Simulation summary

HSE06 predicts that Cu_i in corundum (aluminum(III) oxide) has a minimum Cu–O interatomic distance in charge state +3 of 1.91 Å, a minimum Cu–O interatomic distance in charge state +2 of 1.91 Å, a minimum Cu–O interatomic distance in charge state +1 of 2.02 Å and a minimum Cu–O interatomic distance in charge state -1 of 2.01 Å.
HSE06 gives Cu_Hf in tetragonal hafnium(IV) oxide (remark: this charge state isn't settled) a minimum Cu–O interatomic distance in charge state +7 of 1.78 Å, a magnitude of the Cu displacement from its lattice site for defect charge +7 of 0.96 Å, a minimum Cu–O interatomic distance in charge state +6 of 1.79 Å, a magnitude of the Cu displacement from its lattice site for defect charge +6 of 0.87 Å, a minimum Cu–O interatomic distance in charge state -2 of 1.95 Å and a magnitude of the Cu displacement from its lattice site for defect charge -2 of 0.32 Å.
HSE06 predicts that Cu_i in ordered Hf0.5Zr0.5O2 in #2 (an ordered alloy) has a minimum Cu–O interatomic distance in charge state +3 of 1.80 Å, a minimum Cu–O interatomic distance in charge state +2 of 1.90 Å, a minimum Cu–O interatomic distance in charge state +1 of 1.90 Å and a minimum Cu–O interatomic distance in charge state -1 of 1.95 Å.
r2SCAN gives interstitial Cu in cubic Sc2O3 in Ia-3 a minimum Cu–O interatomic distance in charge state +3 of 2.02 Å.
DD-RSH-CAM predicts that Cu_Mg in rock salt magnesium monoxide has a minimum Cu–O interatomic distance in charge state +2 of 1.90 Å, a magnitude of the Cu displacement from its lattice site for defect charge +2 of 0.13 Å, a minimum Cu–O interatomic distance in charge state +1 of 2.00 Å, a magnitude of the Cu displacement from its lattice site for defect charge +1 of 0.00 Å, a minimum Cu–O interatomic distance in charge state 0 of 2.07 Å and a magnitude of the Cu displacement from its lattice site for defect charge 0 of 0.00 Å.
r2SCAN predicts that Cu on Y's site in rhombohedral YOF in R-3m (remark: this charge state isn't settled) has a minimum Cu–O interatomic distance in charge state -2 of 1.92 Å, a magnitude of the Cu displacement from its lattice site for defect charge -2 of 0.94 Å, a minimum Cu–O interatomic distance in charge state -4 of 1.90 Å and a magnitude of the Cu displacement from its lattice site for defect charge -4 of 0.96 Å.
DD-RSH-CAM predicts that Cu_i in cubic yttrium sesquioxide in #206 (remark: the guest may have taken a host atom's site; this charge state isn't settled) has a minimum Cu–O interatomic distance in charge state -2 of 2.06 Å.
HSE06 predicts that Cu_Li in ferroelectric lithium metaniobate has a minimum Cu–O interatomic distance in charge state +4 of 1.86 Å, a magnitude of the Cu displacement from its lattice site for defect charge +4 of 0.28 Å, a minimum Cu–O interatomic distance in charge state +3 of 1.86 Å, a magnitude of the Cu displacement from its lattice site for defect charge +3 of 0.27 Å, a minimum Cu–O interatomic distance in charge state +2 of 1.98 Å and a magnitude of the Cu displacement from its lattice site for defect charge +2 of 0.22 Å.
HSE06 gives interstitial Cu in MgAl2O4 spinel in Fd-3m (remark: this charge state isn't settled) a minimum Cu–O interatomic distance in charge state +3 of 1.88 Å, a minimum Cu–O interatomic distance in charge state +2 of 1.87 Å, a minimum Cu–O interatomic distance in charge state +1 of 1.84 Å and a minimum Cu–O interatomic distance in charge state -1 of 1.93 Å.
r2SCAN gives Cu_i in tungstia (WO3) in #14 a minimum Cu–O interatomic distance in charge state +3 of 1.79 Å, a minimum Cu–O interatomic distance in charge state +2 of 1.91 Å and a minimum Cu–O interatomic distance in charge state +1 of 2.04 Å.
DD-RSH-CAM predicts that Cu_In in bixbyite diindium trioxide (on the 8a site with 6 O neighbours at a mean 2.18 Å) (remark: this charge state isn't settled) has a minimum Cu–O interatomic distance in charge state -1 of 2.07 Å and a magnitude of the Cu displacement from its lattice site for defect charge -1 of 0.00 Å.
DD-RSH-CAM predicts that interstitial Cu in monoclinic ZrO2 in P21/c has a minimum Cu–O interatomic distance in charge state +3 of 1.78 Å, a minimum Cu–O interatomic distance in charge state +2 of 1.88 Å, a minimum Cu–O interatomic distance in charge state +1 of 1.93 Å and a minimum Cu–O interatomic distance in charge state -1 of 1.95 Å.